First-principles data

| compound | case | functional | remark | result |
|---|---|---|---|---|
| glassy InGaZnO₄ | O atom (neighbours Ga at 1.95 Å (which has 4 O), Zn at 2.11 Å (4 O), Zn at 2.17 Å (5 O), In at 2.20 Å (5 O); 2.24 Å from the defect) at an O vacancy (charge +2; the missing O was bonded to 1 In, 1 Ga and 2 Zn; nearest metals Zn at 1.9 Å, Ga at 2.4 Å, Zn at 2.5 Å, In at 2.6 Å and Ga at 3.4 Å), broadening of 1 eV, energy axis shifted so the ZnO peak matches experiment | r2SCAN with half a core hole | not checked against measurements; a learned potential made the glass; includes a lasting rearrangement of the glass | O K-edge XAS peak cross-section (1st of 2 peaks) 1.69 Mb; O K-edge XAS peak cross-section (peak 2 of 2) 0.45 Mb |
| hydroxylated α-cristobalite SiO₂(101) with 4.9 single silanols per nm² | reaction O-H* + SiH3(NSi2H6) → O-SiH3* + disilazane (first ligand exchange), surface supercell of 1.63 nm² | r2SCAN+rVV10 | this method missed its lab check on barriers | energy barrier measured from the adsorbed state 0.81 eV; relative energy of the transition state (zero = separated reactants) 0.30 eV; Ea,rev (from adsorbed products) 1.22 eV; overall energy barrier including desorption (largest rise from any state to a later one) 0.81 eV |